[r2SCAN] tetragonal Ni₇SnP₂ (space group No. 139): E_form = -0.41 eV atom⁻¹
[r2SCAN] C14 HfFe2 (space group P63/mmc): E_form = -0.24 eV atom⁻¹
[r²SCAN+rVV10] orthorhombic RuB₄ (space group No. 59): E_form = -0.09 eV atom⁻¹
[r2SCAN] monoclinic LaAlGe₂O₇ (space group No. 14): E_form = -2.66 eV atom⁻¹
[r2SCAN] orthorhombic YMg₄Cu (space group No. 65): E_form = -0.13 eV atom⁻¹
[r2SCAN] Rb4OsO4 (space group C2/m): E_form = -1.41 eV atom⁻¹
[r²SCAN+rVV10] rhombohedral CrF₃ (space group No. 167): E_form = -3.13 eV atom⁻¹ [lab value: formation enthalpy -265.2 kcal/mol (298 K)]
[r²SCANh] triclinic Zn₁₅SnTa₈N₂₄ (space group No. 1): E_form = -0.64 eV atom⁻¹
[HSE06] tetragonal AgZn₂InS₄ (space group No. 121): E_form = -0.75 eV atom⁻¹
[r2SCAN] hexagonal TiNb₂AlC₂ (space group No. 194): E_form = -0.76 eV atom⁻¹
[r²SCAN+rVV10] rhombohedral Ag₂Cd₃Cl₈ (space group No. 166): E_form = -1.18 eV atom⁻¹
[r²SCAN+U] triclinic Mg₃Fe₄V₆O₂₄ (space group No. 2): E_form = -2.32 eV atom⁻¹